Calculated properties

compound; space group; case; theory; remark; net spin magnetization integrated over the cell [μ_B]; maximum atom-resolved spin moment [μ_B]
HgCd2S2Se; P3m1; In substituting for Cd (next to 3 S and 1 Se), 25% In; WC; doubtful; 0.000; 0.000
Na2AgIn3S6; C2/m; P_S defect (site 2 of 2), 1 in every 18 substituted; DFT-PBEsol; doubtful; 0.212; 0.034